InCl3, sheet; r2SCAN; average in-plane Young's modulus of the sheet 20.51 N/m